Computed values

DFT-HSE06 predicts that HfB2O5 in I41/amd has a theoretical lowest direct bandgap of 6.70 eV.